Crystal & Case & Method & Remark & Result \\
\hline
first intermediate in the aqueous cleavage of the Si-O bond of Si-OH at a corner of the cage Si4O6, whose other corners bear H (a cluster model of SiO2) by F⁻ & 3 further explicit waters, etchant at 1 mol/L, associative path; at this point: adduct & B3LYP-D4/C-PCM & - & length of the Si–O bond to the leaving group 1.673 Å; Si–F bond distance (new bond) 1.691 Å; angle of the new bond relative to the bond to the leaving group 88 ° \\
second intermediate in the aqueous cleavage of the Si-O bond of Si(OSiH3)2F-OSiH3 (a cluster model of SiO2) by water (helped by H3PO4) & 3 further explicit waters, etchant at 1 mol/L, associative path; at this point: adduct & B3LYP-D4/C-PCM & - & length of the Si–O bond to the leaving group 1.661 Å \\
third transition state in the aqueous cleavage of the Si-O bond of Si(OH)3-OB(OH)3⁻ (a cluster model of borosilicate glass) by F⁻ & 3 further explicit waters, etchant at 1 mol/L, associative path; at this point: Si-O breaks & B3LYP-D4/C-PCM & continuum solvation is poor at so high a charge & length of the Si–O bond to the leaving group 2.189 Å; magnitude of the imaginary vibrational frequency 132 cm⁻¹ \\
fourth transition state in the aqueous cleavage of the Si-O bond of SiF3-OSi(OH)3 (a cluster model of SiO2) by water (helped by NH4⁺) & 3 further explicit waters, etchant at 1 mol/L, associative path; at this point: Si-O breaks & B3LYP-D4/C-PCM & - & length of the Si–O bond to the leaving group 2.190 Å; magnitude of the imaginary vibrational frequency 116 cm⁻¹ \\
fourth transition state in the aqueous cleavage of the Si-O bond of SiF3-OSiH3 (a cluster model of SiO2) by water (helped by NH4⁺) & 3 further explicit waters, etchant at 1 mol/L, associative path; at this point: Si-O breaks & B3LYP-D4/C-PCM & - & length of the Si–O bond to the leaving group 2.497 Å; magnitude of the imaginary vibrational frequency 46 cm⁻¹ \\
gaseous Si(OMe)3(StBu) & name: (tert-butanethiolato)trimethoxysilane & ωB97X-D3(BJ) & - & r(Si-O) (center to ligand) 1.631 Å; d(Si–S) 2.106 Å; θ$_{min}$(O–Si–O) 107 °; θ$_{max}$(O–Si–O) 113 °; smallest O–Si–S valence angle 106 °; ∠(O–Si–S)_max 115 ° \\
the intermediate in the aqueous cleavage of the Si-O bond of Si(OSiH3)2(OH)-OSiH3 (a cluster model of SiO2) by OH⁻ with N(CH3)4⁺ & 3 further explicit waters, etchant at 1 mol/L, its parts already together, associative path; at this point: adduct & B3LYP-D4/C-PCM & - & length of the Si–O bond to the leaving group 1.681 Å \\
intermediate in the aqueous cleavage of the Si-O bond of Si(CH2Cl)(OH)2-OSiH3 (a cluster model of a low-k film or a silane's monolayer) by HF2⁻ & 3 further explicit waters, etchant at 1 mol/L, associative path; at this point: adduct & B3LYP-D4/C-PCM & - & length of the Si–O bond to the leaving group 1.710 Å; Si–F bond distance (new bond) 1.820 Å; angle of the new bond relative to the bond to the leaving group 176 ° \\
second transition state (TS2) in the mechanism by which HF cleaves the Si–O bond of Si(OH)$_3$-OSiH$_3$ (a cluster representing SiO$_2$) in water & 1 further explicit water, etchant at 1 mol/L, associative path; at this point: 2 H transfers & B3LYP-D4/C-PCM & - & length of the Si–O bond to the leaving group 1.759 Å; magnitude of the imaginary vibrational frequency 190 cm⁻¹ \\
the first intermediate in the aqueous cleavage of the Si-O bond of Si(OPO(OH)2)(OSiH3)2-OSiH3 (a cluster model of SiO2) by water & 3 further explicit waters, in pure water, associative path; at this point: adduct & B3LYP-D4/C-PCM & - & length of the Si–O bond to the leaving group 1.719 Å \\
first intermediate in the aqueous cleavage of the Si-O bond of SiF2-O in the ring SiF2O(SiH2O)4 (a cluster model of SiO2) by HF with H3O⁺ & 3 further explicit waters, etchant at 1 mol/L, its parts already together, associative path; at this point: adduct & B3LYP-D4/C-PCM & - & length of the Si–O bond to the leaving group 1.684 Å \\
third intermediate in the aqueous cleavage of the Si-O bond of SiF2-O in the ring SiF2O(SiH2O)3 (a cluster model of SiO2) by acid hydrolysis with H3O⁺ & 3 further explicit waters, etchant at 1 mol/L, associative path; at this point: adduct & B3LYP-D4/C-PCM & - & length of the Si–O bond to the leaving group 1.921 Å \\
first transition state in the aqueous cleavage of the Si-O bond of Si(CH2NH2)(OH)2-OSiH3 (a cluster model of a low-k film or a silane's monolayer) by water (helped by H3PO4) & 3 further explicit waters, etchant at 1 mol/L, associative path; at this point: Si-O forms & B3LYP-D4/C-PCM & - & length of the Si–O bond to the leaving group 1.670 Å; magnitude of the imaginary vibrational frequency 102 cm⁻¹; r(Si–O, forming) 2.295 Å; ∠(incoming group···central atom–leaving group) 175 ° \\
gaseous Si(OMe)3(dmae) & dmae: 2-dimethylaminoethoxo & PBE0-D3(BJ) & - & central-atom-to-ligand Si-O distance 1.626 Å; central-atom-to-ligand Si-N distance 3.115 Å; intrinsic atomic orbital charge on the central Si 1.81 e; Bader partial charge on the Si centre 3.27 e \\
second intermediate in the aqueous cleavage of the Si-O bond of Si(OH)3-OHf(OH)3 (a cluster model of a silicate of Hf) by HF with H3O⁺ & 3 further explicit waters, etchant at 1 mol/L, its parts already together, associative path; at this point: adduct & B3LYP-D4/C-PCM & - & length of the Si–O bond to the leaving group 1.842 Å; Si–F bond distance (new bond) 1.709 Å; angle of the new bond relative to the bond to the leaving group 180 ° \\
gas-phase Hf(CH$_3$O)$_4$ + Si$_2$H$_6$ ligand-exchange product complex before dissociation into HfH(CH$_3$O)$_3$ and CH$_3$OSiH$_2$SiH$_3$ & spin-zero state & ωB97X-D3(BJ) & - & Si–O distance (bond formed in the reaction) 1.74 Å; MBO of the Si–O bond that forms in the reaction 0.79 \\
first intermediate in the aqueous cleavage of the Si-O bond of Si(OSiH3)2F-OSiH3 (a cluster model of SiO2) by water (helped by H2PO4⁻) & 3 further explicit waters, etchant at 1 mol/L, associative path; at this point: adduct & B3LYP-D4/C-PCM & - & length of the Si–O bond to the leaving group 1.670 Å \\
second intermediate in the aqueous cleavage of the Si-O bond of Si(OSiH3)2(OH)-OH (a cluster model of SiO2) by HF with H3O⁺ & 3 further explicit waters, etchant at 1 mol/L, its parts already together, associative path; at this point: adduct & B3LYP-D4/C-PCM & - & length of the Si–O bond to the leaving group 1.655 Å; Si–F bond distance (new bond) 1.695 Å; angle of the new bond relative to the bond to the leaving group 95 ° \\
transition state in the aqueous cleavage of the Si-O bond of Si(OSiH3)2(CH3)-OSiH3 (a cluster model of a low-k organosilicate) by acetic acid & 3 further explicit waters, etchant at 1 mol/L, direct path with no adduct; at this point: Si-O forms, Si-O breaks and 4 H transfers & B3LYP-D4/C-PCM & - & length of the Si–O bond to the leaving group 1.780 Å; magnitude of the imaginary vibrational frequency 537 cm⁻¹; r(Si–O, forming) 1.993 Å; ∠(incoming group···central atom–leaving group) 173 ° \\
the second transition state in the aqueous cleavage of the Si-O bond of Si(OH)3-OSi(OH)3 (a cluster model of SiO2) by water (helped by NH4⁺) & 3 further explicit waters, etchant at 1 mol/L, associative path; at this point: H transfer & B3LYP-D4/C-PCM & - & length of the Si–O bond to the leaving group 1.673 Å; magnitude of the imaginary vibrational frequency 487 cm⁻¹ \\
fifth transition state in the aqueous cleavage of the Si-O bond of SiF3-OSi(NH2)3 (a cluster model of silicon oxynitride) by OH⁻ & 3 further explicit waters, etchant at 1 mol/L, associative path; at this point: Si-O breaks & B3LYP-D4/C-PCM & - & length of the Si–O bond to the leaving group 2.564 Å; magnitude of the imaginary vibrational frequency 107 cm⁻¹ \\
second transition state in the aqueous cleavage of the Si-O bond of Si(CH3)2(OH)-OSiH3 (a cluster model of a low-k organosilicate) by water (helped by H3PO4) & 3 further explicit waters, etchant at 1 mol/L, associative path; at this point: Si-O breaks and H transfer & B3LYP-D4/C-PCM & - & length of the Si–O bond to the leaving group 2.237 Å; magnitude of the imaginary vibrational frequency 61 cm⁻¹ \\
the transition state in the aqueous cleavage of the Si-O bond of Si(CH3)3-OSi(OH)3 (a cluster model of a silylated oxide or low-k film) by water (helped by NH3) & 3 further explicit waters, etchant at 1 mol/L, direct path with no adduct; at this point: Si-O forms, Si-O breaks and H transfer & B3LYP-D4/C-PCM & - & length of the Si–O bond to the leaving group 1.927 Å; magnitude of the imaginary vibrational frequency 708 cm⁻¹; r(Si–O, forming) 1.977 Å; ∠(incoming group···central atom–leaving group) 177 ° \\
gaseous Si(OtBu)3 & name: tris(tert-butoxo)silicon & ωB97X-D3(BJ) & - & r(Si-O) (center to ligand) 1.642 Å; O–Si–O angle 108 ° \\